Computed values

- initially bare Ru(10-10), after adsorbing 2.2 Br per nm², 0.92 nm² cell: r2SCAN+rVV10 (remark: from a provisional projection; its electronic state is in doubt; r2SCAN+rVV10's magnetism here may be an artefact) average back-bond ICOHP to Ru before surface modification (bonds that stay intact, surface Ru that receives 1 added Br) -1.64 eV, final-state average ICOHP of the unbroken back bonds to Ru of surface Ru atoms having 1 added Br neighbors -1.56 eV